Calculated properties

Crystal	Case	Theory	E_strain [meV/atom]	Average in-plane stress σ2D (+ tensile, − compressive) [N/m]
HfTiSe₂Te₂	ultrathin sheet, +2% biaxial strain in its plane	GGA-PBEsol	6.255	1.231